Calculated properties

1. cubic TiCu3 [Fm-3m, #225], (112) slab: r2SCAN+rVV10 work function 4.3 eV
2. hexagonal Ta3GaC2 [P63/mmc, #194], (10-10) slab: r2SCAN work function 3.8 eV